According to HSE06 on r2SCAN+rVV10 geometries, polar orthorhombic (Pca21) HfO2 with Mg on 3.12% of the cation sites and compensating vacancies on 1.56% of the O sites ((111) film at +3% biaxial strain, one quasi-random Hf31MgO63 cell) (remark: not checked against measurements) has a computed band gap (counting any defect levels) of 5.41 eV.
At the DFT (LDA) level, the 8-formula-unit perovskite SrHfO$_3$ cell containing 2 La in place of Sr and 1 vacant Sr site (cell relaxed to zero stress, most favorable configuration found, in space group Pm) (remark: not checked against measurements) shows a computed band gap of 4.12 eV.
At the r2SCAN+rVV10 level, the 180° domain wall on the (100) plane in tetragonal BaTiO$_3$ (with a and b clamped to SrTiO3) (remark: not checked against measurements) shows a computed band gap (of a single domain, on the supercell's k-mesh) of 2.31 eV, a computed band gap (with the walls, on the supercell's k-mesh) of 2.30 eV, a valence band edge relative to a single domain's of 0.00 eV and a conduction band edge relative to a single domain's of -0.01 eV.
At the r2SCAN+rVV10 level, polar orthorhombic (Pca21) HfO2 with Ca on 3.12% of the cation sites and compensating vacancies on 1.56% of the O sites (clamped to the polar phase's (111) plane at +2% biaxial strain, in its own lowest orientation, one quasi-random Hf31CaO63 cell) (remark: not checked against measurements) shows a computed band gap (counting any defect levels) of 4.07 eV.
According to DFT (LDA), Ruddlesden-Popper Sr4Ti3O10 with 1 Al for Ti and 1 Nb for Ti in 2 formula units (lowest arrangement found, stress-free, space group C2/m) (remark: not checked against measurements; its symmetry isn't settled) has a computed band gap of 1.91 eV.
According to DFT (LDA), wurtzite AlN in which Be replaces 2.08% of the cations and O replaces 2.08% of the anions (cell and ions relaxed to zero stress, single Al$_{47}$BeN$_{47}$O SQS cell) (remark: the same calculation in HSE06 missed its lab check) has a computed band gap (counting any defect levels) of 4.37 eV.
At the HSE06 on r2SCAN+rVV10 geometries level, magnesium and zirconium co-doped GaN, rocksalt phase, at 4.17% and 4.17% of the cation sites, respectively (cell and ions relaxed to zero stress, single Ga$_{44}$Mg$_2$Zr$_2$N$_{48}$ SQS cell) (remark: this method missed its lab check) shows a computed band gap (counting any defect levels) of 2.02 eV.
According to HSE06 on r2SCAN+rVV10 geometries, monoclinic (P21/c) Hf0.5Zr0.5O2 with Gd on 6.25% of the cation sites and compensating vacancies on 1.56% of the O sites (clamped to the polar phase's (001) plane at +3% biaxial strain, in its own lowest orientation, one quasi-random Hf15Zr15Gd2O63 cell) (remark: not checked against measurements; 4f levels left out) has a computed band gap (counting any defect levels) of 5.32 eV.
According to HSE06 on r2SCAN+rVV10 geometries, antipolar orthorhombic Pbca Hf$_{0.75}$Zr$_{0.25}$O$_2$ with 3.12% uncompensated O vacancies on the O sites (cell and ions relaxed to zero stress, single Hf$_{24}$Zr$_8$O$_{62}$ SQS cell) (remark: not checked against measurements) has a computed band gap (counting any defect levels) of 2.48 eV.
According to r2SCAN+rVV10, monoclinic HfO$_2$ in P21/c symmetry with an Zr fraction of 75% on the cation sites, dopants occupying neighbouring cation planes in turn, the planes normal to c of the polar phase (Zr$_{24}$Hf$_8$O$_{64}$ supercell, cell shape and volume relaxed to zero stress) has a computed band gap (counting any defect levels) of 4.22 eV.
At the G0W0@PBEsol on r2SCAN+rVV10 geometries level, Ba2HfO4 (I4/mmm) (remark: not checked against measurements) shows a computed band gap of 5.23 eV.
At the DFT-HSE06 level, Nd-doped, O-deficient tetragonal HfO$_2$ (P42/nmc) with Nd on 6.25% of cation sites and compensating vacancies on 1.56% of O sites (cell and ions relaxed to zero stress, single Hf$_{30}$Nd$_2$O$_{63}$ SQS cell) (remark: not checked against measurements; the tetragonal cell is distorted, and is tetragonal only on average; 4f levels left out) shows a computed band gap (counting any defect levels) of 5.96 eV.
According to HSE06 on r2SCAN+rVV10 geometries, perovskite SrTiO$_3$ with 1 Ti replaced by Sn in a supercell of 8 formula units (stress-free, space group R3) (remark: not checked against measurements) has a computed band gap of 3.67 eV.
According to DFT-HSE06, Sb-doped monoclinic ZrO$_2$ (P21/c) with Sb on 12.5% of cation sites and charge-compensating vacancies on 3.12% of O sites (cell and ions relaxed to zero stress, single Zr$_{28}$Sb$_4$O$_{62}$ SQS cell) (remark: not checked against measurements) has a computed band gap (counting any defect levels) of 3.14 eV.
According to DFT (LDA), perovskite SrTiO3 with 1 Sc for Ti and 1 interstitial H in 4 formula units (lowest arrangement found, stress-free, space group P1) (remark: not checked against measurements) has a computed band gap of 1.93 eV.
According to HSE06 on r2SCAN+rVV10 geometries, antipolar orthorhombic (Pbca) ZrO2 with Al on 6.25% of the cation sites, compensating vacancies on 1.56% of the O sites and uncompensated vacancies on 1.56% of the O sites (stress-free, one quasi-random Zr30Al2O62 cell) (remark: not checked against measurements) has a computed band gap (counting any defect levels) of 2.33 eV.
At the HSE06 on r2SCAN+rVV10 geometries level, h-GaN (layers fixed flat) with 25% Sc on the cation sublattice in fully substituted c-axis columns (Ga$_{36}$Sc$_{12}$N$_{48}$ supercell, cell shape and volume relaxed to zero stress) (remark: this method missed its lab check) shows a computed band gap (counting any defect levels) of 2.71 eV.
At the r2SCAN+rVV10 level, Hf$_{0.5}$Zr$_{0.5}$O$_2$ (polar orthorhombic Pca2₁) doped with Sr on 3.12% of the cation sublattice and charge-balanced by vacancies on 1.56% of O sites ((111) epitaxial film, +1% biaxial strain, alloy modeled by one Zr$_{16}$Hf$_{15}$SrO$_{63}$ SQS) (remark: not checked against measurements) shows a computed band gap (counting any defect levels) of 4.04 eV.
According to DFT-HSE06, polar orthorhombic (space group No. 29) Hf$_{0.5}$Zr$_{0.5}$O$_2$ co-substituted with Al (6.25% of cation sites) and Ga (6.25% of cation sites) plus compensating O-site vacancies (3.12% of O sites) (cell and ions relaxed to zero stress, single Hf$_{14}$Zr$_{14}$Al$_2$Ga$_2$O$_{62}$ SQS cell) (remark: not checked against measurements; the polar phase is strongly distorted) has a computed band gap (counting any defect levels) of 5.53 eV.
At the r2SCAN+rVV10 level, 8-layer MoS$_2$ with AbA BcB CaC AbA BcB CaC AbA BcB stacking (stacking sequence read from the bottom up, capital letters denote anions) (remark: not checked against measurements) shows a computed band gap of 0.82 eV.
According to DFT (LDA), rs-MgO (16-f.u. supercell, 2 Mg replaced with Be) (one quasi-random supercell, film orientation: (111), lattice clamped to: TiN, film space group: P1) (remark: not checked against measurements) has a computed band gap of 4.70 eV.
According to DFT-PBEsol, SrTiO$_3$ in its perovskite form (pseudomorphic (001) layer on CaRuO$_3$, I4cm symmetry) (remark: not checked against measurements) has a computed band gap of 2.20 eV.
According to r2SCAN+rVV10, 8-layer WS$_2$ with AbA BcB CaC AbA BcB CaC AbA BcB stacking (stacking sequence read from the bottom up, capital letters denote anions) (remark: not checked against measurements) has a computed band gap of 1.04 eV.
At the DFT (LDA) level, polar o-HfO$_2$ with 6.25% of the cations replaced by Si ((001) epitaxial film, 0% biaxial strain, alloy modeled by one Hf$_{30}$Si$_2$O$_{64}$ SQS) (remark: not checked against measurements) shows a computed band gap (counting any defect levels) of 4.30 eV.
According to HSE06 on r2SCAN+rVV10 geometries, wurtzite AlN alloyed with Dy at 4.17% of the cation sites (zero stress, single Al$_{46}$Dy$_2$N$_{48}$ SQS, homogeneous polarization switching via the nonpolar h-BN-like phase) (remark: 4f levels left out) has a computed band gap (at the transition state) of 4.36 eV.
According to HSE06 on r2SCAN+rVV10 geometries, HfO$_2$ (polar orthorhombic Pca2₁) doped with Ba on 3.12% of the cation sublattice and charge-balanced by vacancies on 1.56% of O sites ((111) thin film, in-plane biaxial strain +2%, one Hf$_{31}$BaO$_{63}$ quasirandom supercell, homogeneous ferroelectric switching with the path passing through the tetragonal polymorph) (remark: the tetragonal structure is no minimum here, so the path may pass by others) has a computed band gap (at the transition state) of 5.73 eV.
According to HSE06 on r2SCAN+rVV10 geometries, a 5-layer stack of BN in Ab Ba Ac Cb Bc stacking (stacking sequence read from the bottom up, capital letters denote anions) (remark: not checked against measurements) has a computed band gap of 5.40 eV.
According to DFT-PBEsol, antipolar o-HfO$_2$ (Pbca) with C substituted at 12.5% of the cation sites (cell and ions relaxed to zero stress, single Hf$_{28}$C$_4$O$_{64}$ SQS cell) (remark: not checked against measurements) has a computed band gap (counting any defect levels) of 3.40 eV.
According to HSE06 on r2SCAN+rVV10 geometries, wurtzite Al$_{0.75}$Sc$_{0.25}$N:Si with 6.25% cation-site substitution and 2.08% of cation sites vacant for charge compensation ((0001) epitaxial film, +3% biaxial strain, alloy modeled by one Al$_{32}$Sc$_{12}$Si$_3$N$_{48}$ SQS) (remark: this method missed its lab check) has a computed band gap (counting any defect levels) of 3.89 eV.
At the DFT (LDA) level, perovskite-type SrTiO$_3$ in which lanthanum replaces 1 of the strontium atoms and aluminum replaces 1 of the titanium atoms in 4 formula units (lowest-energy configuration found, (110) film under +2% biaxial strain, space group P1) (remark: not checked against measurements; for one orientation of the dopants) shows a computed band gap of 1.98 eV.
At the r2SCAN+rVV10 level, zinc- and hafnium-codoped wurtzite Al$_{0.75}$Sc$_{0.25}$N, with 2.08% and 2.08% of cation sites occupied, respectively (cell and ions relaxed to zero stress, single Al$_{34}$Sc$_{12}$HfZnN$_{48}$ SQS cell) (remark: the same calculation in HSE06 missed its lab check) shows a computed band gap (counting any defect levels) of 3.65 eV.
At the HSE06 on r2SCAN+rVV10 geometries level, orthorhombic antipolar ZrO$_2$ (space group No. 61, Pbca) containing barium on 3.12% of its cation sites and charge-balancing oxygen vacancies on 1.56% of its O sites (coherent with the (111) plane of the polar phase at +3% biaxial strain, in its own most stable orientation, one SQS supercell (Zr$_{31}$BaO$_{63}$)) (remark: not checked against measurements) shows a computed band gap (counting any defect levels) of 5.18 eV.